Computed values

We ran r2SCAN+rVV10 on the reaction [C5H7O2]* + Hf(NMe2)4 → NMe2* + [C5H7O2]Hf(NMe2)3* (Hf(NMe2)4 = tetrakis(dimethylamido)hafnium) at a full inhibitor layer of acetylacetone (enol) (bound by Hacac → C5H7O2* + ½ H2; 2.7 per nm²) on clean Cu(111) (1.48 nm² cell) (remark: an unconfirmed saddle) and found that its Bader charge of the reacting Cu atom at the transition state is 0.22 e, its Bader charge of the reacting O atom at the transition state is -1.26 e, its Bader charge of the reacting Hf atom at the transition state is 2.54 e and its Bader charge of the reacting N atom at the transition state is -1.08 e.

We ran r2SCAN+rVV10 on the reaction Ta(NMe2)5 → Ta(NMe2)4* + NMe2* (with further changes of bonds; Ta(NMe2)5 = pentakis(dimethylamido)tantalum) on Cu2O(100) with 5.6 bridging OH per nm² (a model of copper's native oxide) (1.43 nm² cell) (remark: the saddle may be that of another motion) and found that its Bader charge of the reacting Cu atom at the transition state is 0.53 e, its Bader charge of the reacting O atom at the transition state is -1.25 e, its Bader charge of the reacting Ta atom at the transition state is 2.69 e and its Bader charge of the reacting N atom at the transition state is -1.12 e.